Calculated properties

Formula & Case & Theory & Result \\
\hline
Gd-doped polar orthorhombic ZrO$_{2}$ (Pca2₁) with Gd on 12.5% of cation sites and charge-compensating vacancies on 3.12% of O sites & in-plane lattice fixed to the polar phase's (111) plane at 0% biaxial strain, most stable orientation of this phase, one Zr$_{28}$Gd$_{4}$O$_{62}$ special quasirandom structure & r2SCAN+rVV10 & effective coordination number of Gd 6.9; mean bond length of Gd 2.332 Å; effective coordination number of Zr 6.5; mean bond length of Zr 2.138 Å; effective coordination number of O 3.3; mean bond length of O 2.152 Å \\
Gd-doped polar orthorhombic Hf$_{0.5}$Zr$_{0.5}$O$_{2}$ (Pca2₁) with Gd on 12.5% of cation sites and charge-compensating vacancies on 3.12% of O sites & in-plane lattice fixed to the polar phase's (001) plane at 0% biaxial strain, most stable orientation of this phase, one Hf$_{14}$Zr$_{14}$Gd$_{4}$O$_{62}$ special quasirandom structure & r2SCAN+rVV10 & effective coordination number of Gd 6.8; mean bond length of Gd 2.320 Å; effective coordination number of Hf 6.5; mean bond length of Hf 2.122 Å; effective coordination number of Zr 6.6; mean bond length of Zr 2.144 Å \\